Calculated properties

crystal; theory; remark; result
O-site vacancy in amorphous quaternary In–Ga–Zn–O, In:Ga:Zn = 1:3:2; HSE06 hybrid DFT; "a learned potential made the glass; not checked against measurements"; standard deviation among sites of the lowest single-hop migration barrier of the vacancy, charge state +2 0.35 eV
an O vacancy holding two H in amorphous In-Ga-Zn oxide (In:Ga:Zn = 3:2:1); HISS; "a learned potential made the glass; not checked against measurements; in r2SCAN it would probably ionise first at some sites"; "lowest single-hop barrier, standard deviation over sites (q = 0, H moves among the metals) 0.40 eV; std. dev. over sites of the min. single-hop barrier height, 2 H on metals → H on metal + OH, q = 0 0.51 eV"
O vacancy occupied by two H in amorphous In-Ga-Zn oxide with In:Ga:Zn = 1:2:1; HISS; "a learned potential made the glass; not checked against measurements; a larger cell would probably lower r2SCAN's barrier at some sites"; site-to-site spread (1σ) in the lowest elementary-step reaction barrier from two metal-coordinated H to H2 at charge 0 0.26 eV
interstitial H in amorphous In-Ga-Zn oxide (In:Ga:Zn = 5:1:3); r2SCAN meta-GGA; "a learned potential made the glass; not checked against measurements"; std. dev. over sites of the lowest single-hop barrier for the proton to move to another O, charge +1 0.26 eV